{"formula": "reaction 1/2 [RhCl(CO)2]2(g) + 3/2 [Al(CH3)2Cl]2(g) + 2 H2(g) → RhAl(s) + 2 Al(CH3)Cl2(g) + 2 CO(g) + 4 CH4(g)", "xc": "rev-vdW-DF2", "remark": "this method missed its lab check, putting depositions too far uphill", "E_elec(products) − E_elec(reactants) [eV]": -2.12, "reaction free energy at 200 °C with each gas at 1 bar [eV]": -4.57, "reaction free energy at 300 °C with each gas at 1 bar [eV]": -5.10, "reaction free energy at 400 °C with each gas at 1 bar [eV]": -5.60}
{"formula": "gas-phase dissociative ionization e⁻ + SnMe(NH2)2 → SnMe(NH2)⁺ + NH2 + 2 e⁻", "xc": "B2GP-PLYP-D3(BJ)//ωB97X-D3(BJ)", "remark": "not checked against measurements", "thermochemical threshold Eth(0 K) [eV]": 9.54}